Calculated properties

Compound; Symmetry; Case; Functional; Conduction band minimum below the vacuum level [eV]
WMo2AlN4; P3m1; (11-20) surface, 5.9 Å film; HSE; 3.59
TiCo2NiSi2; No. 31; (100) slab, thickness t = 3.6 Å; GGA-PBEsol; 3.87
ordered AlAs0.4Sb0.6; No. 160; (11-20) slab, thickness t = 4.2 Å; LDA; 3.85
ZnTeMoO6; No. 18; isolated sheet, 1 monolayer; HSE06+D3; 4.40
RbK5P2; P3m1; (11-20) surface, 11.3 Å film; HSE; 1.99
WSe2; -; sheet; HSE; 3.36
ScSbO4; No. 14; (001) slab, thickness t = 7.9 Å; r²SCAN; 4.39
Sb2SSeTe; -; sheet; LDA; 4.91
KBaSb; No. 194; (11-20) slab, thickness t = 8.9 Å; GGA-PBEsol; 2.61
InAlTe3; P21/c; (010) surface, 12.2 Å film; GGA-PBEsol; 4.66
InGaSSe; Pmn21; (100) surface, 7.8 Å film; LDA; 4.92
ZrNH; No. 216; (110) slab, thickness t = 5.3 Å; HISS; 2.96
CaSn2Te3; No. 164; (10-10) slab, thickness t = 11.6 Å; WC; 4.22
HgZn2O3; No. 43; (010) slab, thickness t = 5.1 Å; r2SCAN+SOC; 3.87
KScSe2; No. 164; (10-10) slab, thickness t = 13.6 Å; HSE; 2.83
AgZnVO4; No. 82; (100) slab, thickness t = 12.6 Å; HSE; 4.15